DFT results

Compound & Space group & Case & Method & Remark & Result & experiment \\
\hline
tetragonal KHgPS$_4$ & I$\bar{4}$, No. 82 & - & PBEsol & doubtful & m$_h$* (harmonic average over directions) 2.781 m_e & - \\
BiCrI6 & C2 & - & rVV10 & doubtful & m$_h$* (harmonic average over directions) 1.718 m_e & - \\
rhombohedral Pb$_2$SeBr$_2$ & R$\bar{3}$m, No. 166 & - & r2SCAN+rVV10 & - & m$_h$* (harmonic average over directions) 0.535 m_e & - \\
trigonal W$_2$MoSe$_4$Te$_2$ & P3m1, No. 156 & (0001) in-plane biaxial strain of +1.5% & SCAN & - & m$_h$* (harmonic average over directions) 0.895 m_e & - \\
triclinic C$_{10}$H$_{20}$MgO$_{12}$ & P$\bar{1}$, No. 2 & - & rVV10 & doubtful & m$_h$* (harmonic average over directions) 4.319 m_e & - \\
trigonal SiC & P3m1, No. 156 & uniaxial strain ε = -2% along [1$\bar{1}$00] & mBJ & - & m$_h$* (harmonic average over directions) 0.624 m_e; median energy of optical transitions 8.498 eV & unstrained SiC (α, hexagonal, P63mc): hole mass = 1 m_e \\
orthorhombic Rb$_2$I$_3$BrF$_2$ & Cmcm, No. 63 & ordered, space group Amm2, 50% unlike pairs & r2SCAN & - & m$_h$* (harmonic average over directions) 1.273 m_e; configurational energy (I4mm ordering taken as zero) -3.244 meV/atom & - \\
rhombohedral CdCr$_2$SnO$_6$ & R3, No. 146 & - & r2SCAN & doubtful & m$_h$* (harmonic average over directions) 3.513 m_e & - \\